DFT results

Crystal, Symmetry, Case, Theory, Remark, Formation enthalpy [eV/atom]
TaZr2Te6, "C2/m, No. 12", -, HSE06+D3(BJ), doubtful: it includes the strain energy of another functional's geometry, -0.79
Zn2CdMgO4, "Pmm2, No. 25", -, MACE-MPA-0 (machine-learned potential), -, -1.74
Pt3TaSe6Te2, "P3m1, No. 156", -, MACE-MPA-0 (machine-learned potential), doubtful: it includes the strain energy of another functional's geometry, -0.43
NbPd6Cu, Cmmm, Cmmm order, HSE06, doubtful: it includes the strain energy of another functional's geometry, -0.38